First-principles data

DFT-r2SCAN predicts that W2Co3P (space group P63/mmc) has a net magnetization of 0.00 μB per atom.
r²SCAN+U gives Rb2NaCuF6 (space group Fm-3m) a net magnetization of 0.00 μB per atom.